| formula | symmetry | method | result | lab value |
|---|---|---|---|---|
| Sc3Mg6Ag | #11 | r2SCAN meta-GGA | V/N 22.1 Å³ per atom | - |
| NbS2 (niobium(IV) sulfide) | #63 | HSE06 hybrid DFT | computed bandgap 0.49 eV | NbS2 (phase not stated): band gap 0 eV (a metal, no gap) |